Computed values

Calculations on tetragonal BaMg2AuZn (space group I4mm) with vdW-DF-cx yield a N(E) within ~0.2 eV of E_F of 0.673 states/eV per atom. Calculations on orthorhombic Zr2Ni2Sn (space group Cmmm) (+0.75% biaxial strain in the (010) plane) with DFT (PBEsol) yield a N(E) within ~0.2 eV of E_F of 0.648 states/eV per atom, a strain energy per atom of 1.430 meV/atom and a mean in-plane stress σ_∥ (positive = tensile) of 1.722 GPa. Calculations on tetragonal CaZr2Pd2 (space group I4/mmm) with r2SCAN meta-GGA yield a N(E) within ~0.2 eV of E_F of 0.506 states/eV per atom, a free-carrier plasma energy averaged over all directions of 2.919 eV, an in-plane Drude plasma frequency of 2.879 eV, a c-axis unscreened plasma energy of 2.998 eV, a mean ρ_0 × λ over crystal directions of 24.90 10⁻¹⁶ Ω m² and a ρ_0λ within the basal plane of 26.32 10⁻¹⁶ Ω m². Calculations on tetragonal VNi2Si3 (space group P-4m2) with DFT-LDA yield a N(E) within ~0.2 eV of E_F of 0.709 states/eV per atom. With DFT-LDA, we obtain for hexagonal LaNbSi3 (space group P6_3/mmc) a N(E) within ~0.2 eV of E_F of 0.470 states/eV per atom. With HSE06 hybrid DFT, we obtain for ScNiRhSi2 (space group I-4m2) a N(E) within ~0.2 eV of E_F of 0.416 states/eV per atom, an arithmetic mean of the Voigt and Reuss shear moduli of 81.36 GPa, a Hill Young's modulus E_H of 210.4 GPa, a second-order elastic constant C11 of 247.2 GPa, a second-order elastic constant C12 of 115.1 GPa and a second-order elastic constant C13 of 127.7 GPa. Calculations on cubic MgZnGa (space group F-43m) with r2SCAN+rVV10 yield a N(E) within ~0.2 eV of E_F of 0.313 states/eV per atom and an average Fermi velocity of 10.75 10⁵ m/s. With r2SCAN+D3(BJ), we obtain for orthorhombic NbTa2MoB4 (space group Amm2) a N(E) within ~0.2 eV of E_F of 0.289 states/eV per atom. With r2SCAN meta-GGA, we obtain for tetragonal BaMgPd2Zn (space group I-4m2) a N(E) within ~0.2 eV of E_F of 0.350 states/eV per atom, a free-carrier plasma energy averaged over all directions of 4.013 eV, an in-plane Drude plasma frequency of 4.453 eV, a c-axis unscreened plasma energy of 2.941 eV, a mean ρ_0 × λ over crystal directions of 21.57 10⁻¹⁶ Ω m² and a ρ_0λ within the basal plane of 18.00 10⁻¹⁶ Ω m². Calculations on L12 ScRh3 with r2SCAN+SOC yield a N(E) within ~0.2 eV of E_F of 0.831 states/eV per atom and an average Fermi velocity of 4.217 10⁵ m/s. With r2SCAN+D3(BJ)+SOC, we obtain for tetragonal TiPt2 (space group I4/mmm) a N(E) within ~0.2 eV of E_F of 0.638 states/eV per atom and an average Fermi velocity of 2.924 10⁵ m/s. Calculations on tetragonal YV2Al4 (space group I4/mmm) with DFT (PBEsol) yield a N(E) within ~0.2 eV of E_F of 0.598 states/eV per atom, an arithmetic mean of the Voigt and Reuss shear moduli of 85.60 GPa, a Hill Young's modulus E_H of 207.0 GPa, a second-order elastic constant C11 of 203.3 GPa, a second-order elastic constant C12 of 100.1 GPa and a second-order elastic constant C13 of 54.53 GPa. With HSE06 hybrid DFT, we obtain for trigonal ZrHfNbN3 (space group P3m1) (-2.25% biaxial strain in the (0001) plane) a N(E) within ~0.2 eV of E_F of 0.272 states/eV per atom and a mean in-plane stress σ_∥ (positive = tensile) of -10.88 GPa. Calculations on SnSi3 (space group P-6m2) (+1% uniaxial strain along [0001]) with DFT (PBEsol) yield a N(E) within ~0.2 eV of E_F of 0.125 states/eV per atom, a strain energy per atom of 1.100 meV/atom and a uniaxial stress σ (positive in tension) of 1.495 GPa. With vdW-DF2, we obtain for InPbTe (space group R-3m) a N(E) within ~0.2 eV of E_F of 0.326 states/eV per atom. In experiments on MnPd (CuAuI type, P4/mmm), the ordered moment is 4.4 μB (for Mn, 298 K, neutron diffraction). With HSE06 hybrid DFT, we obtain for CuAu-I-type MnPd (remark: not the ground state) a N(E) within ~0.2 eV of E_F of 0.338 states/eV per atom, a degree of spin polarisation around E_F of -18.27 % and a maximum site-projected spin moment of 4.482 μ_B. With LAK, we obtain for tetragonal AlZr (space group P4/nmm) a N(E) within ~0.2 eV of E_F of 0.837 states/eV per atom and an average Fermi velocity of 4.077 10⁵ m/s. Calculations on monoclinic K3NaN4F2 (space group Cm) with DFT (PBEsol) yield a N(E) within ~0.2 eV of E_F of 0.440 states/eV per atom, an arithmetic mean of the Voigt and Reuss shear moduli of 14.98 GPa, a Hill Young's modulus E_H of 38.15 GPa, a Poisson's ratio (Voigt–Reuss–Hill average) of 0.273, a longitudinal wave speed c_L in a polycrystal of 4.533 km s⁻¹ and a polycrystalline transverse sound velocity of 2.532 km s⁻¹. Calculations on rhombohedral Ir2CuAl4 (space group R-3m) (+1.5% shear strain between [1-100] and [11-20]) with HSE06 hybrid DFT yield a N(E) within ~0.2 eV of E_F of 0.176 states/eV per atom, a strain energy per atom of 0.946 meV/atom and a σ_shear of 1.354 GPa. Calculations on orthorhombic Ti5Mo3 (space group Cmmm) with r2SCAN+SOC yield a N(E) within ~0.2 eV of E_F of 1.218 states/eV per atom. Calculations on BaZnSi (space group P63/mmc) with r2SCAN meta-GGA yield a N(E) within ~0.2 eV of E_F of 0.230 states/eV per atom, a free-carrier plasma energy averaged over all directions of 2.067 eV, an in-plane Drude plasma frequency of 2.370 eV, a c-axis unscreened plasma energy of 1.262 eV, a mean ρ_0 × λ over crystal directions of 57.00 10⁻¹⁶ Ω m² and a ρ_0λ within the basal plane of 45.53 10⁻¹⁶ Ω m². Calculations on SrLa2Ga3 (space group P4/mmm) with WC yield a N(E) within ~0.2 eV of E_F of 0.697 states/eV per atom. Calculations on Sb3Ga2PAs4 (space group Imm2) with optPBE-vdW yield a N(E) within ~0.2 eV of E_F of 0.335 states/eV per atom. With WC, we obtain for orthorhombic TiTa2C3 (space group Immm) a N(E) within ~0.2 eV of E_F of 0.301 states/eV per atom. Calculations on Y3PS2 (space group P-3m1) with PBEsol+SOC yield a N(E) within ~0.2 eV of E_F of 0.378 states/eV per atom. Calculations on tetragonal BaAg3Ga (space group I4mm) with PBEsol+U yield a N(E) within ~0.2 eV of E_F of 0.514 states/eV per atom. Calculations on PdNi2Al (space group P4/mmm) (at 2.5 GPa) with LDA (VWN) yield a N(E) within ~0.2 eV of E_F of 1.014 states/eV per atom, an average Fermi velocity of 2.439 10⁵ m/s, a degree of spin polarisation around E_F of -24.52 % and a maximum site-projected spin moment of 0.234 μ_B. With SOGGA, we obtain for TiNbC (space group R3m) a N(E) within ~0.2 eV of E_F of 0.719 states/eV per atom, an average Fermi velocity of 3.379 10⁵ m/s, a free-carrier plasma energy averaged over all directions of 4.469 eV, an in-plane Drude plasma frequency of 4.291 eV, a c-axis unscreened plasma energy of 4.806 eV and a mean ρ_0 × λ over crystal directions of 10.06 10⁻¹⁶ Ω m². Calculations on tetragonal CoCu2SiSe4 (space group I-42m) with DFT (PBEsol) (remark: not the ground state) yield a N(E) within ~0.2 eV of E_F of 0.504 states/eV per atom, a degree of spin polarisation around E_F of -50.65 % and a maximum site-projected spin moment of 1.932 μ_B. With DFT (PBEsol), we obtain for MgHfIr2 (space group Fm-3m) a N(E) within ~0.2 eV of E_F of 0.095 states/eV per atom, a free-carrier plasma energy averaged over all directions of 1.934 eV and a mean ρ_0 × λ over crystal directions of 76.72 10⁻¹⁶ Ω m². Calculations on rhombohedral Mo2Cr3Fe (space group R-3m) (+3% uniaxial strain along [11-20]) with r2SCAN meta-GGA yield a N(E) within ~0.2 eV of E_F of 1.388 states/eV per atom, a strain energy per atom of 9.142 meV/atom and a uniaxial stress σ (positive in tension) of 7.691 GPa. With r2SCAN meta-GGA, we obtain for hexagonal Ti3Co2Ag3 (space group P-62m) (on the lattice of Ti3Co2Cu3) a N(E) within ~0.2 eV of E_F of 0.565 states/eV per atom.